* SnGe2 (C2/m): LDA electronic density of states near the Fermi level (within about 0.4 eV) 0.076 states/eV per atom